Calculated properties

crystal & symmetry & method & E_form [eV per atom] \\
\hline
C3Si2Ta & #156 & PBE & -0.08 \\